{"compound": "tetragonal rutile tin dioxide", "system": "Hg_Sn, charge -1, spin 1/2, about C2h symmetry, nucleus: Sn with 6 O at 2.03 to 2.08 Å, 3.72 Å from the atom with the most spin, mean of 2 alike", "method": "DD-PBE0 on HSE06 geometries", "remark": "rough, as it's sensitive to the k-mesh; the isotropic part lacks core polarization", "isotropic ¹¹⁹Sn hyperfine coupling a [MHz]": 48.2, "axial ¹¹⁹Sn hyperfine coupling b (A∥ = a + 2b) [MHz]": -3.17}